DFT results

LAK on r2SCAN geometries gives an O atom (bonded to 2 In and 2 Ga; 2.93 Å from the defect) at interstitial H (charge -1; as a hydroxyl; nearest metals Ga at 2.4 Å, In at 2.7 Å, Ga at 2.8 Å, Ga at 3.0 Å and Ga at 3.0 Å) in amorphous In-Ga-Zn oxide (In:Ga:Zn = 3:2:1) (remark: such values missed their lab check; a learned potential made the glass; metals trap two of the electrons, and in HSE06 such forms are almost never as stable as charge +1) a quadrupole coupling C_Q of ¹⁷O of 2.62 MHz.
DD-r2SCAN predicts that a Te_Si-Ge_Si pair in Si (μ_tot(q = +1) = 1 μB, μ_tot(q = 0) = 0 μB) (remark: depends on the cell's size; such barriers missed their lab check, and real ones can be far lower) has a Marcus capture barrier (electron capture at charge +1) of 0.39 eV.
r2SCAN+rVV10 gives polar orthorhombic (Pca21) ZrO2 with N on 1.56% of the anion sites and Cl on 1.56% of the anion sites (stress: 0, cell: Zr32O62NCl, polarization reversal path: lowest found without constraints, formula units switched: 32) (remark: not checked against measurements) a switching barrier of 42.6 meV per formula unit.
r2SCAN+rVV10 gives the etch step (*Ge)2(*GeH)GeF + F2(g) → (*Ge)2GeF2 + *GeHF (F2 breaking the Ge-Ge dimer bond) on Ge(100)(2×1) with two H atoms per dimer (one on each Ge) (lateral cell size: 1.28 nm²) a change in the cell's outward dipole (after the step, with any gaseous product gone, from the surface before the step) of -0.09 e Å.
r2SCAN+rVV10 gives B2H6 adsorbed on the clean Pd(111) surface (coverage 0.95 × 10¹⁴ cm⁻², molecular state) (remark: this method missed its lab check; at best metastable, as a reacted form is lower in r2SCAN+rVV10) an adsorption energy (negative if bound) of -0.91 eV.
r2SCAN ΔSCF on r2SCAN+rVV10 geometries predicts that an O atom (in C2H3O2; bonded to C, and to Al of the surface; accepting an H bond from O; one of 2 alike) of reacted acetic acid (split into C2H3O2 (on Al) and H (on O)) on clean α-Al2O3(1-102) surface (at a coverage of 0.82/nm²) (remark: other products may be lower) has a core-level O 1s binding energy (from the vacuum level of the adsorbate-free surface, calibrated to one measured line) of 537.76 eV, a core-level O 1s binding-energy shift (relative to the substrate's own line) of 1.74 eV, an initial-state part of the O 1s shift (relative to the substrate's own line) of 1.18 eV and a final-state (screening) part of the O 1s shift (relative to the substrate's own line) of 0.56 eV.
optB88-vdW//rev-vdW-DF2 predicts that SiH3I adsorbed on the Co/Si-terminated CoSi2(110) surface (remark: the same calculation in rev-vdW-DF2 missed its lab check on binding energies) has a harmonic free energy of adsorption at 10 Pa (200 °C) of -0.11 eV, a harmonic free energy of adsorption at 10 Pa (300 °C) of 0.14 eV and a harmonic free energy of adsorption at 10 Pa (400 °C) of 0.39 eV.
harmonic transition-state theory on rev-vdW-DF2 gives the reaction RuCp2* → Ru(cyclo[CCHCHCHCH])(Cp)* + H* on Ru(10-15) precovered with 8.9 O per nm² (periodic surface cell of 1.69 square nanometres) (remark: this method missed its lab check on clean surfaces' barriers; the layer has a lower arrangement that the search missed; the layer rearranges into a higher form than its reference, and a lower one may exist; the search may have missed a lower arrangement of the layer; may be too fast, as any rise to the separated fragments isn't counted) a log10 of the reaction probability per collision from the gas (300 °C, if the layer doesn't block it) of 0.0.
HISS predicts that the V_O + 2H defect close to the HfO2/Si(001) interface (a-HfO2 region, 6.5 Å from interface 1 (top face of Si(001) facing HfO2)) (remark: one site in one model; a metastable level in HSE06; the passivant doesn't stay bonded at the defect; an unsure charge correction; its depth differs with its charge; the same calculation in HSE06 missed its lab check) has a transition level above valence band of Si (+4/+3) of 0.78 eV.
LAK on r2SCAN geometries gives an O atom (bonded to 1 In and 2 Ga; 3.79 Å from the defect) at interstitial H (charge +1; as a hydroxyl; nearest metals Zn at 2.3 Å, Zn at 2.5 Å, In at 2.6 Å, In at 2.8 Å and In at 2.8 Å) in amorphous InGaZnO_x (In/Ga/Zn molar ratio 3/1/1) (remark: such values missed their lab check; a learned potential made the glass; includes a lasting rearrangement of the glass) a quadrupole coupling C_Q of ¹⁷O of 5.10 MHz.
transition-state theory on r2SCAN+rVV10 predicts that one Ar atom in amorphous CaMgSi2O6 (remark: not checked against measurements; a learned potential made the glass; uncertain by an order of magnitude or more; a real film may be far more permeable; in some cells a lower path may be missing, or the top is approximate, as no saddle converged) has a log10 of the permeability in mol/(m s Pa) (dilute gas, 25 °C, median over 5 cells) of -55.5, a log10 of the permeability in mol/(m s Pa) (dilute gas, 200 °C, median over 5 cells) of -40.3, a log10 of the permeability in mol/(m s Pa) (dilute gas, 400 °C, median over 5 cells) of -32.5 and a log10 of the permeability in mol/(m s Pa) (dilute gas, 900 °C, median over 5 cells) of -24.7.
ωB97M-V/SMD//B3LYP-D4 with no outer waters predicts that the binding of H3SiO4⁻ to [Pb(H3SiO4)(H2O)3]⁺ in water to form [Pb(H3SiO4)2(H2O)2] and H2O (ligand, in any protonation state: silicate) (remark: this method missed its lab check; the method's mean absolute error on like measurements is 9.3 log units) has a log10 of the binding constant at 25 °C of 8.5 and a standard Gibbs energy of reaction at 25 °C of -48.3 kJ/mol.